| Compound | Theory | Separation between the metal and substrate slabs [Å] |
|---|---|---|
| CoAl(110) on BP(110) (zinc blende structure) | r2SCAN+rVV10 | 1.80 |
| Re(0001)/YOF(0001) (rhombohedral oxyfluoride structure) | r2SCAN+rVV10 | 2.42 |
| Nb(110) on Si-ended RuSi(111) (caesium chloride structure) | r2SCAN+rVV10 | 1.82 |
| Re(0001)/Si2N2O(010) (sinoite structure) | r2SCAN+rVV10 | 1.88 |
| Ag(001)/SiC(110) (zinc blende structure) | r2SCAN+rVV10 | 2.07 |
| Ag(001)/YPO4(100) (zircon structure) | r2SCAN+rVV10 | 2.18 |
| Sr(111) on LaScO3(100) (orthorhombic perovskite structure) | r2SCAN+rVV10 | 2.28 |
| Bi(0001) on MgO(110) (rock salt structure) | r2SCAN+rVV10 | 2.61 |
| Pt(001)/YF3(111) (β-YF3 structure) | r2SCAN+rVV10 | 1.89 |
| Cu(001)/Ca-terminated CaSnO3(010) (orthorhombic perovskite structure) | r2SCAN+rVV10 | 2.21 |
| Mo(110)/ScN(001) (rock salt structure) | r2SCAN+rVV10 | 2.23 |
| CuAu(101) on Zr-ended SrZrO3(010) (orthorhombic perovskite structure) | r2SCAN+rVV10 | 2.18 |
| In(101)/HfSiO4(100) (zircon structure) | r2SCAN+rVV10 | 2.31 |
| Pd(001)/Ta3N5(011) (pseudobrookite structure) | r2SCAN+rVV10 | 1.02 |
| W(110)/LaPO4(001) (monazite structure) | r2SCAN+rVV10 | 1.80 |
| Zn(0001)/Al2O3(0001) (corundum structure) | r2SCAN+rVV10 | 2.28 |
| Al(001)/WC-terminated W2C(110) (ζ-Fe2N structure) | r2SCAN+rVV10 | 1.41 |
| Rh(001) on CeO2(111) (fluorite structure) | r2SCAN+rVV10 | 1.67 |
| Cd(0001)/ZrO2(−111) (baddeleyite structure) | r2SCAN+rVV10 | 2.44 |
| Cd(0001)/CdF2(111) (fluorite structure) | r2SCAN+rVV10 | 2.57 |
| Pt(001)/Ti5Si3(10−10) (Mn5Si3 structure) | r2SCAN+rVV10 | 1.66 |
| Pb(111)/Sn-terminated SrSnO3(010) (orthorhombic perovskite structure) | r2SCAN+rVV10 | 2.43 |
| TiAl(101)/LiGaO2(010) (β-NaFeO2 structure) | r2SCAN+rVV10 | 1.99 |
| Cu3Au(111)/C(001) (diamond structure) | r2SCAN+rVV10 | 1.88 |
| Ag(111)/HfSiO4(100) (zircon structure) | r2SCAN+rVV10 | 2.21 |
| Ag(001) on ZrO2(110) (polar orthorhombic hafnia structure) | r2SCAN+rVV10 | 2.29 |
| Mo(110)/NaF(110) (rock salt structure) | r2SCAN+rVV10 | 2.42 |
| In(101) on TiO2(110) (rutile structure) | r2SCAN+rVV10 | 2.10 |
| Pt(001)/PbWO4(001) (scheelite structure) | r2SCAN+rVV10 | 2.04 |
| Na(110)/CaTiO3(001) (orthorhombic perovskite structure) | r2SCAN+rVV10 | 1.51 |
| Al(001)/RuO2(110) (rutile structure) | r2SCAN+rVV10 | 0.73 |
| Au(111)/La2O3(0001) (A-type sesquioxide structure) | r2SCAN+rVV10 | 2.42 |